When interstitial Na at the perfect screw dislocation in SiC (F-43m) (Burgers vector 1/2⟨110⟩, line along ⟨110⟩, core structure: glide set, reconstructed with a double period, one defect per 12.3 Å of line) is calculated with r2SCAN meta-GGA, the distance from Na to its nearest atom (at the core, charge +1) is 2.16 Å, the Löwdin charge of Na (at the core, charge +1) is 0.80 e, the distance of its best site from the core's centre (charge +1) is 1.0 Å and the excess Voronoi volume of its best site in the clean core (charge +1) is 5.2 %.

We ran r2SCAN meta-GGA on interstitial Na at the ⟨a+c⟩ mixed TD in GaN (gallium nitride) (#186) (b = 1/3⟨11-23⟩, line direction [0001], slip plane (1-100), lowest-energy core found, one defect every 10.4 Å along the line) and found that its distance from Na to its nearest atom (in the bulk, charge +1) is 2.13 Å and its Löwdin charge of Na (in the bulk, charge +1) is 0.87 e.

When sodium interstitial at the 90° Shockley partial in Si (silicon) (#227) (Burgers vector 1/6⟨112⟩, line along ⟨110⟩, glide plane (111), core structure: glide set, with the single-period reconstruction, one defect per 15.4 Å of line) is calculated with r2SCAN meta-GGA, the distance from Na to its nearest atom (in the bulk, charge +1) is 2.51 Å and the Löwdin charge of Na (in the bulk, charge +1) is 0.76 e.